DFT results

OY3 in R-3c, #167 | vdW-DF-cx | electronic DOS in a window of about ±0.2 eV centered on the Fermi energy: 1.044 states/eV per atom